Computed values

Task: estimate the r2SCAN result for Bi migration by the vacancy mechanism in TiB2 (space group P6/mmm) (on Ti's site, paired with a vacancy of Ti) (remark: not checked against measurements; an upper bound; activation energies built on it missed their lab check).
Answer: migration barrier (within the (001) plane) 5.58 eV, upper bound on the migration barrier (in all three dimensions) 8.79 eV and top of the highest hop in which the guest moves (above the lowest guest-vacancy pair) 0.89 eV

Task: estimate the r2SCAN result for Ru diffusion via vacancies in Mo3Al (space group Pm-3n) (substituting for Mo, as a complex with a vacant Mo site) (remark: not checked against measurements; an upper bound; activation energies built on it missed their lab check).
Answer: migration barrier (along [001]) 3.41 eV, upper bound on the migration barrier (in all three dimensions) 3.52 eV and top of the highest hop in which the guest moves (above the lowest guest-vacancy pair) 3.19 eV

Q: What does RPBE on r²SCAN geometries give for Pt migration by the interstitial mechanism in TiTaN2 (space group I41/amd) (an ordered alloy) (remark: not checked against measurements)?
A: The migration barrier (along [100]) is 1.19 eV, the migration barrier (in all three dimensions) is 1.38 eV, the solution energy at the highest saddle (against bulk Pt) is 9.69 eV, the energy of the true interstitial above the lowest form, where it takes a host atom's site is 0.50 eV and the migration barrier as a true interstitial, never resting on a host atom's site is 0.69 eV.

Q: What does PBEsol on r²SCAN geometries give for Be migration by the vacancy mechanism in Ti3SiC2 (space group P63/mmc) (on Si's site, paired with a vacancy of Si) (remark: not checked against measurements; activation energies built on it missed their lab check)?
A: The migration barrier (within the (001) plane) is 0.86 eV and the top of the highest hop in which the guest moves (above the lowest guest-vacancy pair) is 0.74 eV.